Formula	Space group	System	Functional	Remark	Result
antiperovskite Sc3InN	Pm-3m, No. 221	-3% isotropic strain within the (001) plane	PBE	without LO-TO splitting	highest phonon wavenumber at q = 0 (without LO–TO splitting) 536 cm⁻¹
AuPAsCl	R3m, No. 160	-	PBEsol	-	DOS within ~0.2 eV of EF 0.471 states/eV per atom; mean Fermi velocity ⟨vF⟩ 5.525 10⁵ m/s
CSi2	C2/m	-1.6% biaxial strain in the (100) plane	GFN1-xTB (tight binding)	-	total DOS at the Fermi energy 0.123 states/eV per atom; E_strained − E_unstrained 6.532 meV per atom; average in-plane stress (σxx + σyy)/2 (tensile > 0) -4.560 GPa
Zr3Ti4N7	C2/m, No. 12	-1.6% axial strain in the [001] direction	PBEsol	-	cell volume per atom 10 Å³ per atom
GeSi3O8	C2/m	-1% biaxial strain in the (100) plane	PBEsol	-	harmonic average of the effective mass of holes over crystal directions 1.267 m₀; E_strained − E_unstrained 2.916 meV per atom; average in-plane stress (σxx + σyy)/2 (tensile > 0) -5.283 GPa
MgCdZn4O6	P2/m, No. 10	+0.8% isotropic strain within the (001) plane	MACE-MPA-0 (machine-learned potential)	-	E_strained − E_unstrained 1.184 meV per atom; average in-plane stress (σxx + σyy)/2 (tensile > 0) 2.151 GPa
Ag14Fe2O9	P-3, No. 147	-	PBE+U	-	maximum local spin moment 4.160 μB
MgCdGa4O8	F-43m, No. 216	+2% isotropic strain within the (001) plane	PBE	-	static εr 12
NaSbBr4	-	2D sheet	r²SCAN	-	CBM depth below vacuum 4.7 eV
Mg5S4Se	I4/mmm	-	SevenNet-0 (machine-learned potential)	-	E_f -1.4 eV per atom
Pb2ZrTiO6	P4/mmm	-	LDA+U	-	harmonic average of the effective mass of holes over crystal directions 0.438 m₀
W2MoO9	P-3m1, No. 164	-	MACE-MPA-0 (machine-learned potential)	-	bulk modulus 200 GPa